- 4H-silicon carbide (P6<sub>3</sub>mc, No. 186), Au-for-Si substitution (AuSi), 4H polytype, charge +1, spin 1, on the hexagonal site of Si, about Cs symmetry, nucleus: C with 3 Si at 1.86 Å and 1 Au at 2.12 Å, 3.47 Å from the atom with the most spin: DD-PBE0 on HSE06 geometries (remark: the ground state is unsure) isotropic ¹³C hyperfine coupling constant 15.6 MHz, b(¹³C) (where A∥ = a + 2b) 16.5 MHz, integrated spin magnetization in the atom's Voronoi volume 0.369 electrons